Calculated properties

We ran r²SCAN on AgCu₃ (space group Cmmm) and found that its 3d orbital population per Cu atom (occupied states) is 9.8, its normalized first moment of the occupied Cu 3d projected density of states about E_F is -2.78 eV, its 4d orbital population per Ag atom (occupied states) is 9.8 and its normalized first moment of the occupied Ag 4d projected density of states about E_F is -5.38 eV. When Ce3SbSe2 (space group P-3m1) is calculated with r2SCAN+rVV10, the magnitude of m_s(Ce) with SOC is 1.07 μ_B and the total spin magnetic moment with spin-orbit coupling is 3.57 μB per formula unit. We ran r²SCAN on Zr₄HfScSi₄ (space group P4/m) and found that its local magnetic moment on Sc is 0.22 μ_B, its local magnetic moment on Hf is 0.04 μ_B and its local magnetic moment on Zr is 0.08 μ_B. We ran r²SCAN on Na₃TlN₄O₁₂ (space group R32) and found that its theoretical smallest direct gap including spin–orbit coupling (SOC) is 3.59 eV. When SnCo₂YC (space group Cmcm) is calculated with r²SCAN, the average net Bader charge per Y atom is 1.84 e, the average net Bader charge per Co atom is -0.20 e, the average net Bader charge per Sn atom is -0.20 e and the average net Bader charge per C atom is -1.24 e. We ran r²SCAN on Ir₂TaCa (space group P4/mmm) and found that its reflectance at 450 nm is 49 %, its reflectance at 550 nm is 48 %, its reflectance at 633 nm is 47 % and its reflectance at 650 nm is 48 %. When K₂ReF₆ (potassium hexafluororhenate(IV)) (space group P-3m1) is calculated with r²SCAN, the mean local plus induced spin moment per Re atom is 3 μ_B. When C₆H₆CeNO₈S (space group P-1) is calculated with HSE06, the theoretical band gap E_g is 2.82 eV. We ran r2SCAN+rVV10 on LiRb₂As (space group Cmcm) and found that its conduction-band effective mass is 0.20 m_e. When C₂₄H₃₀N₆O₆S₂ (space group P-1) is calculated with r2SCAN+rVV10, the principal EFG component V_zz at the S site is -1.45 ×10²¹ V/m², the EFG asymmetry (S) is 0.34, the magnitude of the S quadrupole coupling constant is 2.43 MHz and the highest nuclear quadrupole resonance frequency of sulfur is 1.24 MHz. When C₁₀H₁₀Br₂CdN₂S₂ (space group Fdd2) is calculated with HSE06, the theoretical band gap E_g is 3.56 eV. We ran r2SCAN+rVV10 on C₁₄H₁₆FN₅O₃ (space group P-1) and found that its effective mass of holes in the [01−1] direction is 4.0 m_e, its m*_h (26° off [1−1−1]) is 13 m_e and its m*_h (19° off [111]) is 29 m_e. When Au₆CuMg (space group P4/mmm) is calculated with r²SCAN, the reflectance dip wavelength is 510 nm and the reflectivity at the bottom of the spectral dip is 44 %. We ran r²SCAN on ZnTi₆Te₂ (space group P-62m) and found that its 5p orbital population per Te atom (occupied states) is 4.4 and its normalized first moment of the occupied Te 5p projected density of states about E_F is -5.35 eV. We ran r²SCAN on LiSr2Ge3 (space group Fmmm) and found that its Drude plasma energy ħΩ_p is 1.32 eV, its √⟨v_F²⟩ is 3.05 ×10⁵ m/s, its ρ·λ is 92.5 ×10⁻¹⁶ Ω m², its ω_p,min is 1.12 eV, its maximum plasma energy ħω_p is 1.63 eV and its electrical resistivity times electron mean free path (ρ·λ) for transport along the best axis is 61.1 ×10⁻¹⁶ Ω m². When BaTeO4 (space group I41/a) is calculated with r²SCAN, the m_h (∥ ab) is 11 m_e and the hole effective mass along the c axis is 13 m_e. We ran r2SCAN+U on Ce3PuO4Cl4 (space group P4mm) and found that its volume is 18.9 Å³/atom. We ran r²SCAN on Pd₃CaB (space group P2₁/m) and found that its average net Bader charge per Ca atom is 1.39 e, its average net Bader charge per Pd atom is -0.52 e and its average net Bader charge per B atom is 0.17 e. We ran r²SCAN on Zr₅Sc₅Ge₆ (space group Amm2) (remark: metallic, and in good metals electrons carry most of the heat) and found that its ratio of bulk to shear moduli (K/G) is 1.40, its longitudinal sound velocity is 6.07 km s⁻¹, its transverse acoustic velocity is 3.67 km s⁻¹, its average acoustic velocity is 4.06 km s⁻¹, its Θ_D is 448 K and its κ_L,min is 1.0 W/m·K. We ran r²SCAN on AlFe₁₀B₃ (space group Fm-3m) and found that its principal EFG component V_zz at the Al site is 0.00 ×10²¹ V/m², its principal EFG component V_zz at the B site is 0.29 ×10²¹ V/m², its EFG asymmetry (B) is 0.00, its magnitude of the B quadrupole coupling constant is 0.283 MHz and its highest nuclear quadrupole resonance frequency of boron is 0.142 MHz. We ran r²SCAN on Y6Co2Ga (space group Immm) and found that its elastic shear modulus is 29.7 GPa, its Young's modulus is 75.2 GPa, its Poisson's ratio σ is 0.26, its mass per unit volume is 5.35 g cm⁻³, its bulk modulus is 53.0 GPa and its A_U is 0.03. We ran r²SCAN on Ga₅CoY (space group P4/mmm) and found that its reflectance dip wavelength is 630 nm and its reflectivity at the bottom of the spectral dip is 51 %. We ran r²SCAN on WCsSbO₆ (space group Ima2) and found that its formation energy per atom is -2.11 eV per atom. We ran r²SCAN on Ti₆C₂O₂N (space group C2/m) and found that its formation energy per atom is -1.83 eV per atom.